Calculated properties

HISS run on Nb₂NaKO₆ (space group No. 160) (remark: doubtful: it includes the strain energy of another functional's geometry) finished: enthalpy of mixing ΔH_mix from the R3m end members KNbO₃ and NaNbO₃ = 3.103 meV per atom